Simulation summary

## α-cristobalite SiO2(101) slab bearing 4.9 single silanols (≡Si-OH) per square nanometer of surface, band of the Hf-O stretch of O bonded to C and Hf (mixed with the skeletal bend at O bonded to C and Hf; one mode per cell) at the reacting site after the step O-HfCl3* + glycol → O-HfCl2(OCH2CH2OH)* + HCl (earlier: HfCl4 binds at O-H and loses Cl as HCl), 1.6 nm² cell
PBEsol results
remark: another conformer than in r2SCAN+rVV10; the product may have lower forms
average length of the stretching bonds: 1.988 Å

## AlN(10-10) surface with each top-layer Al capped by one NH2 and each top-layer N by one H, band of the symmetric N-H stretch of hydrogen-bonded NH2 bonded to Al (one mode per cell) at the reacting site before the step N-H* + N-Hf(NH2)3* → (N)2Hf(NH2)2* + NH3 (earlier: HfCl4 binds at N-H and loses Cl as HCl, then NH3 replaces the grafted group's Cl with NH2, releasing HCl (three times)), 0.9 nm² cell
rev-vdW-DF2 results
average length of the stretching bonds: 1.028 Å

## hydroxylated m-HfO2(-111) surface (OH coverage: 2.3 nm⁻² terminal, 2.3 nm⁻² bridging), band of the Ta-O stretch of O bonded to Hf and Ta (one mode per cell) at the reacting site after the step O-H* + TaCl5 → O-TaCl4* + HCl, 1.3 nm² cell
rev-vdW-DF2 results
remark: the product may have lower forms
average length of the stretching bonds: 1.826 Å

## bare (110)-oriented Ta, band of the symmetric Ta-C stretch of CH bonded to two C and two Ta (the lower in wavenumber of 2 such; 2 modes per cell) at the reacting site after the step RuCp2 → Ru(C5H5)* + C5H5*, 1.2 nm² cell
PBEsol results
remark: the product may have lower forms
average length of the stretching bonds: 2.397 Å

## amorphous InGaZnO4 slab bearing 6.9 OH per square nanometer of surface, band of the Ga-O stretch of OH bonded to Ga (the higher in wavenumber of 2 such; one mode per cell) at the reacting site before the step O-H* + O-ZnEt* → (O)2Zn* + C2H6 (earlier: ZnEt2 binds at O-H and loses Et as C2H6), 1.2 nm² cell
rev-vdW-DF2 results
remark: one small patch, and a learned potential made the glass
average length of the stretching bonds: 1.805 Å

## clean germanium (100) surface with p(2×2) dimer buckling, band of the symmetric N-C stretch of CH3 bonded to N (the higher in wavenumber of 2 such; 3 modes per cell) at the reacting site after the step Hf(NMe2)4 → Hf(NMe2)3* + NMe2*, 1.3 nm² cell
PBEsol results
remark: another conformer than in r2SCAN+rVV10; the product may have lower forms
average length of the stretching bonds: 1.444 Å

## Ir(111), with a quarter layer of O in fcc hollows (2×2), band of the C-H stretch of CH bonded to two C and Pt (3 modes per cell) at the reacting site after the step Pt(MeCp)Me3 → C9H15Pt* + H* (Pt(MeCp)Me3 dissociates at a C-H bond of the ring's methyl), 1.0 nm² cell
PBEsol results
remark: the product may have lower forms
average length of the stretching bonds: 1.091 Å

## Si(100)-(2×1)-H phase with all dimers doubly occupied as H–Si–Si–H, band of the O-C stretch of CH3 bonded to O (mixed with the symmetric Hf-O stretch of O bonded to C and Hf; the higher in wavenumber of 2 such; one mode per cell) at the reacting site after the step Si-H* + Hf(OMe)4 → Si-Hf(OMe)3* + MeOH, 1.2 nm² cell
PBEsol results
remark: the product may have lower forms
average length of the stretching bonds: 1.395 Å

## bare Co(0001), band of the symmetric Co-N stretch of NH bonded to C and two Co (mixed with the motion of the slab's own bonds; one mode per cell) at the reacting site after the step aniline → NHPh* + H* (aniline dissociates at a bond to H), 0.8 nm² cell
rev-vdW-DF2 results
remark: the product may have lower forms
average length of the stretching bonds: 2.119 Å

## hydroxylated α-Al2O3(0001) surface with 15.3 bridging OH groups per nm², band of the O-H stretch of hydrogen-bonded OH bonded to two Al and Hf (2 modes per cell) at the reacting site after the step O-H* + HfBr4 → O-HfBr3* + HBr, 1.4 nm² cell
rev-vdW-DF2 results
remark: the product may have lower forms
average length of the stretching bonds: 1.000 Å

## bixbyite In2O3(111) hydroxylated to 3.4 bridging OH groups per nm², band of the symmetric Mo-O stretch of O bonded to In and Mo (one mode per cell) at the reacting site after the step O-H* + MoO2Cl2 → O-MoO2Cl* + HCl, 1.8 nm² cell
r²SCAN+rVV10 results
remark: the product may have lower forms
average length of the stretching bonds: 1.728 Å
longitudinal interatomic force constant (Cartesian IFC) of the bond: 40.7 eV/Å²

## bare (111)-oriented Rh, band of the symmetric Hf-Cl stretch of Cl bonded to Hf and Rh (one mode per cell) at the reacting site after the step HfCl4 → HfCl3* + Cl*, 1.0 nm² cell
r²SCAN+rVV10 results
remark: the product may have lower forms
average length of the stretching bonds: 2.407 Å